{"compound": "freestanding (-111)-oriented monoclinic HfO2 (P21/c) thin film with a thickness of 6 cation layers", "system": "2 H2O adsorbed per face, 2 Y for Hf and 1 O vacancy per 44 Å² cell, dopants in the middle layers", "method": "r²SCAN on r²SCAN+rVV10 geometries", "remark": "not checked against measurements", "solution energy (taking up bixbyite Y2O3 and giving off monoclinic HfO2) [eV per Y]": 0.817}
{"compound": "amorphous In-Zn-O with In:Zn = 1:2", "system": "In atom (with a share of the trapped electrons; neighbours O at 2.16, 2.17, 2.22 and 2.34 Å; nearest metal Zn at 2.80 Å; 1.85 Å from the defect) at an O vacancy holding one H (charge -1; as H on metal; the missing O was bonded to 2 In and 2 Zn; nearest metals In at 1.9 Å, Zn at 2.1 Å, Zn at 2.1 Å, In at 2.2 Å and Zn at 3.5 Å)", "method": "HSE06 ΔSCF on r²SCAN geometries", "remark": "not checked against measurements; a learned potential made the glass; it may ionize in a larger cell; metals trap two of the electrons, and in HSE06 such forms are almost never as stable as charge +1; without the cell's charged background, about 0.2 eV higher per unit of positive charge", "core-level In 3d binding-energy shift (relative to its element's mean in the defect-free film) [eV]": -0.79}
{"compound": "OsAl", "space_group": "Pm-3m", "system": "copper diffusing by the vacancy mechanism, substitutional on the Al site, paired with V_Al", "method": "r²SCAN", "remark": "in the lowest pair an atom of Os has filled the Al vacancy and left its own site empty", "Bader charge of Cu (in the lowest state) [e]": 0.15, "magnetic moment of Cu (in the lowest state) [μB]": 0, "relaxation volume (in the lowest state) [Å³]": -3.0, "shortest Cu-Os distance (in the lowest state) [Å]": 2.54, "shortest Cu-Al distance (in the lowest state) [Å]": 2.88}
{"compound": "Ni(iPr-dad)2 adsorbed on Al-terminated NiAl(100)", "system": "iPr-dad: 1,4-diisopropyl-1,4-diazabutadiene", "method": "r²SCAN+rVV10//rev-vdW-DF2", "remark": "the same calculation in rev-vdW-DF2 missed its lab check on binding energies", "harmonic free energy of adsorption at 10 Pa (200 °C) [eV]": -1.98, "harmonic free energy of adsorption at 10 Pa (300 °C) [eV]": -1.64, "harmonic free energy of adsorption at 10 Pa (400 °C) [eV]": -1.30}
{"compound": "amorphous In-Ga-Zn oxide (In:Ga:Zn = 4:1:1)", "system": "In atom (with a share of the trapped electrons; neighbours O at 2.08, 2.18, 2.21 and 2.23 Å; nearest metal In at 2.99 Å; 1.88 Å from the defect) at an O vacancy with one H 4.0 Å away (charge -1; as H on metal; the missing O was bonded to 4 In; the metals nearest to the vacant site are In at 1.7 Å, In at 1.9 Å, In at 2.0 Å, Zn at 3.7 Å and Ga at 3.8 Å)", "method": "r²SCAN ΔSCF", "remark": "not checked against measurements; a learned potential made the glass; metals trap two of the electrons, and in HSE06 such forms are almost never as stable as charge +1; without the cell's charged background, about 0.2 eV higher per unit of positive charge", "core-level In 3d binding-energy shift (relative to its element's mean in the defect-free film) [eV]": 0.10}
{"compound": "amorphous Ga-Zn-O with Ga:Zn = 1:2", "system": "O atom (neighbours Zn at 1.89 Å (which has 2 O), Zn at 1.92 Å (4 O), Zn at 1.95 Å (4 O); 2.8 Å from the defect) at an O vacancy (charge 0; the missing O was bonded to 4 Zn; nearest metals Zn at 1.4 Å, Zn at 1.4 Å, Zn at 1.7 Å, Zn at 3.1 Å and Zn at 3.4 Å), smeared by 1 eV, energy axis anchored to the peak position measured for ZnO", "method": "r²SCAN with half a core hole", "remark": "not checked against measurements; a learned potential made the glass", "peak cross-section of the O K-edge absorption (1st of 3 peaks) [Mb]": 0.84, "peak cross-section of the O K-edge absorption (2nd of 3 peaks) [Mb]": 1.18, "peak cross-section of the O K-edge absorption (3rd of 3 peaks) [Mb]": 0.65}
{"compound": "amorphous In-Zn oxide (In:Zn = 2:1)", "system": "H atom (of a hydroxyl; nearest O at 0.975 and 2.27 Å; its O has In at 2.21 Å (which has 5 O), In at 2.25 Å (6 O), In at 2.45 Å (6 O)) at interstitial H (charge +1; as a hydroxyl; nearest metals In at 2.6 Å, In at 2.6 Å, In at 2.6 Å, In at 2.7 Å and Zn at 2.8 Å)", "method": "r²SCAN", "remark": "such values missed their lab check, which had only other elements; a learned potential made the glass; includes a lasting rearrangement of the glass", "quadrupole coupling C_Q of ²H [MHz]": 0.270, "field-gradient asymmetry η": 0.03}
{"compound": "interstitial H at the coincidence interface of Al-terminated θ-CuAl2(001) with Ta-terminated WC-type TaN(0001)", "system": "most stable interstitial site, one solute atom per 1.08 nm², matched at 3:15 surface cells, rotated by 15°, TaN strained by 0.1% and -3.7%", "method": "r²SCAN", "remark": "not checked against measurements; an idealized interface, with no sites tried inside the TaN", "segregation energy from an interstitial site in bulk CuAl2 (negative if bound) [eV]": -0.35}
{"compound": "bilayer ZnCl2 on HfS2 (CdI2-type, parallel, AbC AbC)", "system": "stacking sequence read from the bottom up, capital letters denote anions, lattice-matched by strain", "method": "rev-vdW-DF2", "remark": "not checked against measurements", "interlayer spacing between the facing atomic planes [Å]": 3.014, "electrostatic potential step (vacuum above minus below) [mV]": 77.3, "interlayer shear mode of rigid layers [cm-1]": 17.5, "interlayer breathing mode of rigid layers [cm-1]": 34.8}
{"compound": "the reaction HfCp2Cl2* → HfCpCl2* + (Cp)* on Hf/N-terminated HfN(100)", "method": "optB88-vdW//rev-vdW-DF2", "remark": "the same calculation in rev-vdW-DF2 missed its lab check; DFT didn't follow the whole path", "activation barrier from the adsorbed reactant [eV]": 0.02, "energy of the transition state relative to the gas-phase reactant [eV]": -1.97}
{"compound": "bare (111)-oriented platinum surface", "system": "surface Pt atom (bonded to 9 Pt, and to C of the adsorbate; 0.2 Å above the adsorbate-free surface's top heavy atom; one of 2 alike) beside intact adsorbed C2H4, 0.94 nm⁻² coverage", "method": "RPBE ΔSCF on r²SCAN+rVV10 geometries", "core-level Pt 4f7/2 binding energy (from the Fermi level, calibrated to one measured line) [eV]": 71.35, "core-level Pt 4f7/2 binding-energy shift (relative to the substrate's own line) [eV]": 0.29}
{"compound": "β-phase Si3N4 (0001) surface with areal densities of 6.0 NH2/nm² and 6.0 NH/nm²", "system": "band of the antisymmetric Si-C stretch of CH3 bonded to Si (mixed with the rock of CH3 bonded to Si; skeletal bend at Si bonded to two C and two N; the higher in wavenumber of 2 such; one mode per cell) at the reacting site after the step N-H* + SiMe2(NMe2)2 → N-SiMe2(NMe2)* + HNMe2, computational cell 1.5 nm² in area", "method": "r²SCAN+rVV10", "remark": "not checked against measurements; the product may have lower forms", "infrared intensity (per cell, field normal to the surface) [km/mol]": 9.3}
{"compound": "the reaction Rh(acac)(CO)2* → Rh(CO)2* + acac* on Rh(211) precovered with 5.6 Al per nm²", "system": "1.78 nm² cell, acac: acetylacetonate", "method": "rev-vdW-DF2", "remark": "this method missed its lab check on clean surfaces' barriers; the barrier may be too high, as the path starts above the reactants' lowest state; further bonds break past the saddle", "energy of the transition state relative to the gas-phase reactant [eV]": -3.77}
{"compound": "Mn substituting for Al at the coincidence interface of Al-terminated θ-CuAl2(001) with TiN(001)", "system": "one solute atom per 0.72 nm², matched at 1:4 surface cells, rotated by 0°, TiN strained by 0.3% and 0.3%", "method": "GGA-PBEsol", "remark": "the same calculation in r2SCAN missed its lab check; an idealized interface, with no sites tried inside the TiN", "Rice-Wang change in the work of separation per solute atom (negative if embrittling) (solute on the TiN fracture surface) [eV]": 3.21}
{"compound": "Sb substituting for Si at the coincidence NiSi2–TiN interface (Si-terminated NiSi2(111), Ti-terminated TiN(111))", "system": "one solute per 0.88 nm² of interface, lattice-matched at 7:12 surface cells with a 10.9° twist, mismatch strain of -2.8% and -2.8% taken up by TiN", "method": "r²SCAN", "remark": "this method missed its lab check; an idealized interface, with no sites tried inside the TiN; the conductor would break within itself first", "Rice-Wang change in the work of separation per solute atom (negative if embrittling) (solute on the TiN fracture surface) [eV]": -2.36, "change in the work of separation per area (solute on the TiN fracture surface) [J/m²]": -0.43}
{"compound": "third transition state for Si–N bond breaking in silicon nitride wet etching by aqueous HF (cluster model SiF3-N(SiH3)2)", "system": "6 further explicit waters, etchant at 1 mol/L, associative path; at this point: 2 H transfers", "method": "B3LYP-D4/C-PCM", "Si-N distance (bond to the leaving group) [Å]": 1.840, "magnitude of the imaginary frequency [cm-1]": 462}